PBEsol run on Cd₂Cs₂OSe₂ (P1̄) finished: average volume per atom = 28.7 Å3/atom
PET-OMat-S (machine-learned potential) run on Cl₅Cs₂Ni (I4mm) finished: average volume per atom = 34.8 Å3/atom